Simulation summary

## interstitial H in amorphous In-Zn oxide (In:Zn = 2:1), 168-atom sample no. 4
HSE06 (relaxed in HSE06) + transition-state theory with r2SCAN prefactors results
remark: a learned potential made the glass; the activation energy is too high, to judge by measurements
log10 D (cm²/s) at 100 °C, q = +1: -17.4
log10 D (cm²/s) at 200 °C, q = +1: -14.2
log10 D (cm²/s) at 300 °C, q = +1: -12.0
log10 D (cm²/s) at 400 °C, q = +1: -10.6

## O vacancy in a-InGaZnO₄, simulation cell of 168 atoms, sample ID 4
HISS + transition-state theory with r2SCAN prefactors results
remark: a learned potential made the glass; not checked against measurements
log10 D (cm²/s) at 100 °C, q = +2: -23.9
log10 D (cm²/s) at 200 °C, q = +2: -19.0

## missing oxygen atom in amorphous In-Zn oxide with an In-to-Zn atomic ratio of 5:1, simulation cell of 174 atoms, sample ID 7
HSE06 + transition-state theory with r2SCAN prefactors results
remark: a learned potential made the glass; not checked against measurements; corrected for the glass's own relaxation
log10 D (cm²/s) at 100 °C, q = +2: -13.3
log10 D (cm²/s) at 200 °C, q = +2: -10.7